formula  symmetry  system  theory  calculated band gap [eV]  observed
In3P2As  Cc  -  r²SCAN  0.77  -
magnesium metastannate  P4mm  -  r2SCANh  2.83  MgSnO3 (phase not stated): optical gap 3.38 eV (film, direct allowed, spray-deposited from 1:1 Mg:Sn solution, annealed at 500 C, Tauc plot)
TaNbO5  C2/m  -  PBE0@PBE  4.32  -
Sc2InN3  P-3m1  -  LAK  1.62  -
Ti2VC3  Immm  -  PBEsol  0.00  -
NbWS4  P-6m2  +4.5% biaxial strain in the (0001) plane  PBE+D3(BJ)  0.00  -
Pb2ZrTiO6  Pmm2  -1% biaxial strain in the (100) plane  LDA  2.18  -
TaWCN  R3m  on the lattice of TaNbCN  PBEsol  0.00  -
zinc-blende iron mononitride  F-43m  -0.8% uniaxial strain along [110]  optB88-vdW  0.00  -
Li2TaNbSe6  R3  -  HSE06@PBE  1.14  -
Ga5AlN6  R3  +0.5% uniaxial strain along [0001]  HSE06@PBE  3.52  -
Ti3Cu  Pm-3n  -  LAK  0.00  -
ZrTiN2  R-3m  -  LDA  0.00  -
thallium monoselenide  P63/mmc  started as wurtzite  r²SCAN  0.00  TlSe (I4/mcm): band gap 0.74 eV (298 K)
WMoO6  -  nanosheet  HSE06@PBE  2.85  -
defect chalcopyrite zinc thiogallate  -  +1% biaxial strain in the (001) plane  HSE06@PBE  3.40  -
InAlPSb  Pmm2  +1.5% biaxial strain in the (010) plane, other dimensions held  WC  0.17  -
Ga2AlP3  P3m1  +2.4% uniaxial strain along [1-100], other dimensions held  GW (G0W0 from PBE)  2.03  -
BaPbIrO4  I4mm  -  r²SCAN  0.00  -
Li2HfWS6  R3  -  PBE  0.71  -
cadmium telluride  P6222  -  r²SCAN  0.58  CdTe (zincblende, F-43m): band gap 1.56 eV (300 K)
In2PI  P-6m2  at 1 GPa  LDA  0.00  -
ScGaP2O8  P-4  -1% biaxial strain in the (001) plane  HSEsol  6.83  -
Rh5PtB6  R32  +0.5% biaxial strain in the (0001) plane  r²SCAN  0.00  -